compound & system & functional & remark & result \\
\hline
a-SiO$_2$ with a surface OH coverage of 4.1 per nm² & tris(cyclopentadienyl)lanthanum adsorbed on a full inhibitor layer of (dimethylamino)trimethylsilane (bound by SiMe3(NMe2) + H* → SiC3H9* + C2H7N; 2.8 per nm²), less one molecule per cell,, 1.45 nm² cell, gas at 10 Pa & transition-state theory on HSE06-D3(BJ)//r2SCAN+rVV10 & not checked against measurements; one patch of a glass that a learned potential made; the slab has a lower form; with estimated vibrations & log10 of the fractional coverage of physisorbed or chemisorbed intact molecules in equilibrium with the gas at 250 °C, not counting reactions -4.6 \\
clean (110) surface of tungsten & tetrakis(dimethylamido)hafnium adsorbed on a full inhibitor layer of phenylphosphonic acid (bound by PhPO3H2 → PC6H6O3* + ½ H2; 2.0 per nm²), less one molecule per cell,, 1.48 nm² cell, gas at 10 Pa & transition-state theory on optB88-vdW//r2SCAN+rVV10 & not checked against measurements; with estimated vibrations & log10 of the fractional coverage of physisorbed or chemisorbed intact molecules in equilibrium with the gas at 250 °C, not counting reactions 0.0 \\
a-HfO$_2$ with 6.7 F/nm² & MoCl5 adsorbed, 1.19 nm² cell, gas at 10 Pa & transition-state theory on r2SCAN+rVV10 & not checked against measurements; one patch of a glass that a learned potential made; the slab has a lower form & log10 of the fractional coverage of physisorbed or chemisorbed intact molecules in equilibrium with the gas at 250 °C, not counting reactions 0.0 \\
TiN(100) (clean surface) & H2 adsorbed on a full inhibitor layer of CF3COOH (bound by CF3COOH → C2O2F3* + ½ H2; 5.6 per nm²), 1.78 nm² cell, gas at 10 Pa & transition-state theory on rev-vdW-DF2//r2SCAN+rVV10 & r2SCAN+rVV10 missed its lab check on layers' densities and losses & log10 of the fractional coverage of physisorbed or chemisorbed intact molecules in equilibrium with the gas at 250 °C, not counting reactions -6.4 \\
Cu$_2$O(100) slab with 5.6 bridge-bonded OH per nm² (native Cu oxide model) & bis(ethylcyclopentadienyl)ruthenium adsorbed on a full inhibitor layer of 3-hexyne (bound by hexyne + H* → C6H11*; 2.8 per nm²), 1.43 nm² cell, gas at 10 Pa & transition-state theory on rev-vdW-DF2//r2SCAN+rVV10 & not checked against measurements; with estimated vibrations & log10 of the fractional coverage of physisorbed or chemisorbed intact molecules in equilibrium with the gas at 250 °C, not counting reactions -9.1 \\
clean (111) surface of copper & TiI4 adsorbed on a full inhibitor layer of butanethiol (bound by BuSH → C4H9S* + ½ H2; 6.1 per nm²), 1.48 nm² cell, gas at 10 Pa & transition-state theory on r2SCAN+rVV10 & not checked against measurements; with estimated vibrations & log10 of the fractional coverage of physisorbed or chemisorbed intact molecules in equilibrium with the gas at 400 °C, not counting reactions -9.9 \\
hydroxylated monoclinic ZrO2(-111), with 4.5 bridging OH per nm² & MoCl5 adsorbed on a full inhibitor layer of ethanol (bound by EtOH + OH* → C2H5O* + H2O; 4.5 per nm²), 1.33 nm² cell, gas at 10 Pa & transition-state theory on HSE06-D3(BJ)//r2SCAN+rVV10 & not checked against measurements; with estimated vibrations & log10 of the fractional coverage of physisorbed or chemisorbed intact molecules in equilibrium with the gas at 400 °C, not counting reactions -7.5 \\
Si(100)-(2×1), with one OH and one H on each dimer, and every OH on the same side of the row & tetrakis(dimethylamido)hafnium adsorbed on a full inhibitor layer of (dimethylamino)trimethylsilane (bound by SiMe3(NMe2) + H* → SiC3H9* + C2H7N; 3.4 per nm²), less one molecule per cell,, 1.18 nm² cell, gas at 10 Pa & transition-state theory on HSE06-D3(BJ)//r2SCAN+rVV10 & not checked against measurements; with estimated vibrations & log10 of the fractional coverage of physisorbed or chemisorbed intact molecules in equilibrium with the gas at 250 °C, not counting reactions -7.5 \\
Mo native oxide, modeled as a-MoO$_3$ with 4.1 OH/nm² & MoO2Cl2 adsorbed on a full inhibitor layer of pyridine (bound by pyridine → C5H4N* + H*; 2.0 per nm²), less one molecule per cell,, 1.46 nm² cell, gas at 10 Pa & transition-state theory on optB88-vdW//r2SCAN+rVV10 & not checked against measurements; a better pose may have been missed; its electronic state is in doubt; one patch of a glass that a learned potential made; with estimated vibrations & log10 of the fractional coverage of physisorbed or chemisorbed intact molecules in equilibrium with the gas at 400 °C, not counting reactions -5.3 \\
amorphous TiO2 surface with 4.1 OH per nm², after Mo(cht)(CO)3 adsorption via H transfer from O-H* to cht, giving O-Mo(CO)3(cht·H)* & H2 adsorbed, lateral cell area 1.46 nm², under 10 Pa of gas & transition-state theory on ωB97M-V//r2SCAN+rVV10 & not checked against measurements; one patch of a glass that a learned potential made & log10 of the fractional coverage of physisorbed or chemisorbed intact molecules in equilibrium with the gas at 250 °C, not counting reactions -8.5 \\
hydroxylated (0001) face of hexagonal La$_2$O$_3$ at an areal OH density of 10.0 nm⁻² & tricarbonyl(trimethylenemethane)ruthenium adsorbed on a full inhibitor layer of butanethiol (bound by BuSH + OH* → C4H9S* + H2O; 5.8 per nm²), 1.20 nm² cell, gas at 10 Pa & transition-state theory on HSE06-D3(BJ)//r2SCAN+rVV10 & not checked against measurements; the slab has a lower form; the surface has many forms, and lower ones may exist; with estimated vibrations & log10 of the fractional coverage of physisorbed or chemisorbed intact molecules in equilibrium with the gas at 250 °C, not counting reactions -11.4 \\
Cl/Si$_{0.5}$Ge$_{0.5}$(100)-(2×1) (two Cl per dimer, one on each atom) & GeCl4 adsorbed, 1.22 nm² cell, gas at 10 Pa & transition-state theory on HSE06-D3(BJ)//r2SCAN+rVV10 & not checked against measurements; one random arrangement of the alloy & log10 of the fractional coverage of physisorbed or chemisorbed intact molecules in equilibrium with the gas at 250 °C, not counting reactions -9.0 \\